{"formula": "ReB2", "sg": "P63/mmc", "xc": "DFT (LDA)", "near-Fermi-level density of states (DOS, window half-width ≈ 0.4 eV) [states/eV per atom]": 0.353}
{"formula": "Pt2Si3", "sg": "P-4c2", "xc": "optB88-vdW", "near-Fermi-level density of states (DOS, window half-width ≈ 0.4 eV) [states/eV per atom]": 0.401}
{"formula": "NiCu4", "sg": "P42/m", "case": "at 12 GPa", "xc": "DFT-HSE06", "near-Fermi-level density of states (DOS, window half-width ≈ 0.4 eV) [states/eV per atom]": 0.254}
{"formula": "Ca3Fe2O5Cl2", "sg": "I4/mmm", "xc": "WC", "near-Fermi-level density of states (DOS, window half-width ≈ 0.4 eV) [states/eV per atom]": 0.325, "spin polarisation of the electronic states near the Fermi level [%]": -26.92, "max. atomic spin moment ms [Bohr magnetons]": 3.358}
{"formula": "ScCrO4", "sg": "I41/amd", "case": "spins ferromagnetic", "xc": "DFT (LDA)", "near-Fermi-level density of states (DOS, window half-width ≈ 0.4 eV) [states/eV per atom]": 0.441, "spin polarisation of the electronic states near the Fermi level [%]": 78.86, "max. atomic spin moment ms [Bohr magnetons]": 0.819}
{"formula": "TiNbCo2Cu", "sg": "Cmmm", "xc": "DFT-HSE06", "near-Fermi-level density of states (DOS, window half-width ≈ 0.4 eV) [states/eV per atom]": 0.562}
{"formula": "Zr3Ti5Si8", "sg": "Pm", "xc": "SCAN", "near-Fermi-level density of states (DOS, window half-width ≈ 0.4 eV) [states/eV per atom]": 0.350}
{"formula": "Fe3Co3PdNi5", "sg": "Pmm2", "xc": "DFT-r2SCAN", "near-Fermi-level density of states (DOS, window half-width ≈ 0.4 eV) [states/eV per atom]": 0.605, "spin polarisation of the electronic states near the Fermi level [%]": -55.51, "max. atomic spin moment ms [Bohr magnetons]": 3.106}
{"formula": "In3AsSb2", "sg": "P-3m1", "case": "+1.6% uniaxial strain along [0001]", "xc": "DFT-PBEsol", "near-Fermi-level density of states (DOS, window half-width ≈ 0.4 eV) [states/eV per atom]": 0.523}
{"formula": "Mg4Hg2STe5", "sg": "P3m1", "case": "at 1 GPa", "xc": "TM", "near-Fermi-level density of states (DOS, window half-width ≈ 0.4 eV) [states/eV per atom]": 0.272}
{"formula": "TiNiAl4", "sg": "P-1", "xc": "r²SCAN+rVV10", "near-Fermi-level density of states (DOS, window half-width ≈ 0.4 eV) [states/eV per atom]": 0.481}
{"formula": "Ba3PbSn2O9", "sg": "P-3m1", "xc": "DFT-PBEsol", "near-Fermi-level density of states (DOS, window half-width ≈ 0.4 eV) [states/eV per atom]": 0.322}